DFT results

Crystal; Symmetry; Case; Theory; Surface energy per unit area [J m⁻²]
K2Li2HfSe4 (010); C2/m; 4.0 Å film; PBEsol; 0.30